compound & symmetry & case & theory & theoretical widest gap near the Fermi level [eV] & theoretical gap between filled and empty levels [eV] \\
\hline
Mg2CdZnS4 & P3m1 & neutral S vacancy (site 4 of 8), 48-atom cell & HSE06 & 2.389 & 2.389 \\
In2Al5As5Sb2 & Cm & - & OFR2 & 0.613 & 0.613 \\
Ti$_{2}$Ru$_{3}$Sb$_{2}$ & R3m & - & PBEsol & 0.324 & 0.324 \\
ordered In$_{0.125}$Ga$_{0.875}$Te$_{0.25}$Se$_{0.75}$ & P1 & - & GW (G0W0@PBE) & 0.927 & 0.927 \\